P4/nmm BaHfN2 (001) on Fd-3m MgAl2O4 (100) by r²SCAN+rVV10 => shortest nearest-neighbor distance across the interface 1.83 angstrom
C2/c LuNbO4 (010)/Pbcn BiVO4 (010) heterojunction by r²SCAN+rVV10 with HSE06 band edges => valence band step from BiVO4 to LuNbO4 -0.25 eV, conduction band step from BiVO4 to LuNbO4 1.41 eV
P42/mnm TiO2(101) on P212121 BaSiO3(001) by r²SCAN+rVV10 => W_sep 1.21 J m-2, shortest nearest-neighbor distance across the interface 2.03 angstrom, interface dipole 2.72 eV
P63/mmc Ru(10-10) on I-4 BPO4(100) by r²SCAN+rVV10 with HSE06 band edges (remark: this method failed a lab check: a barrier's change between two metals on one substrate) => n-type SBH 1.98 eV, p-type SBH 7.66 eV
Ga2AsSb (110) covered by SrSi by DFT-r2SCAN => γ_int -0.64 J m-2
a-Dy0.6Al0.4O1.5 gate dielectric on 4H-SiC by dielectric-dependent PBE0 (remark: a learned potential made the glass; 4f levels left out) => computed insulator band gap 6.259 eV
F-43m InSb(100) on R-3m NaTlO2(10-14) by r²SCAN+rVV10 => W_sep 0.75 J m-2, shortest nearest-neighbor distance across the interface 2.12 angstrom, interface dipole 0.53 eV
a-La0.8Al0.2O0.91N0.39 gate dielectric on monolayer WS2 by dielectric-dependent PBE0 (remark: a learned potential made the glass; this method failed its lab check) => computed insulator band gap 3.393 eV